Calculated properties

With r2SCAN, we obtain for Ag12RhWO8(PO4)2 in F23 a largest atomic moment of 2.21 μB and a magnetisation of 0.13 T.
Calculations on the (110) face of Na₃In₂AlTe₆ in I-42d, No. 122 with r2SCAN+rVV10 (remark: perhaps lowered by a distortion) yield a surface energy of 0.4 J/m2.
Calculations on PbSnTe₂ in Pmc2₁, No. 26 with r2SCAN+rVV10 yield a magnetic moment of 0.0 μB/atom.
Calculations on Pr₄O₅Te in P-3m1, No. 164 with r2SCAN yield a volume of 19 Å³/atom.
With HSEsol, we obtain for Cu₁₆Zn₇InSn₈PTe₇Se₂₄ in Cm, No. 8 a formation energy of -0.5 eV/atom.
With r2SCAN, we obtain for Rh2O3(II)-type In₂O₃ a formation energy of -1.8 eV/atom. Measurements on In2O3 (Ia-3) find a formation enthalpy of -930.9 kJ/mol (298 K).
Calculations on La₂Cu₂O₅ in Pm, No. 6 with r2SCAN+U yield a largest atomic moment of 0.63 μB, a magnetisation of 0.00 T and a lead of parallel spins over the best other order of -22 meV per magnetic atom.
With r2SCAN, we obtain for BaCaYRu₄Si₄ in Cmmm, No. 65 a formation energy of -0.8 eV/atom.